| formula | symmetry | functional | electron-phonon coupling constant λ (r2SCAN) |
|---|---|---|---|
| NaAu4Hg | F-43m | linear response in r²SCAN | 0.50 |
| LaRu2Al2B | P4/mmm | linear response in r²SCAN | 0.23 |
| ZrP (zirconium monophosphide) | Fm-3m | linear response in r²SCAN | 0.75 |
| Th2Pb | I4/mcm | linear response in r²SCAN | 0.31 |
| Na3PtH4 | Pmmm | linear response in r²SCAN | 0.32 |
| LaAgBi2 | P4/nmm | linear response in r²SCAN | 0.42 |
| AgCdAl8 | P3m1 | linear response in r²SCAN | 0.42 |